SnGe3C4 [R-3m, no. 166] was studied in LDA (remark: doubtful: it includes the strain energy of another functional's geometry), where its energy relative to the Pm ordering equals 22.83 meV/atom.

cubic cesium manganese trifluoride [Pm-3m, no. 221] (lattice fixed to that of CsCdF3) was studied in r2SCAN, where its bulk modulus B equals 40 GPa.